First-principles data

Ta2O4TeI (Cm) / DFT-r2SCAN / volume 21 Å³/atom
AgCsCl2 (Pmmm) / DFT-r2SCAN / net moment 0.0 μB/atom
SiAsH (R-3) / DFT-r2SCAN / electronic permittivity by r2SCAN 7.43
VTiO4 (Pca21) / r²SCAN+U / volume 9 Å³/atom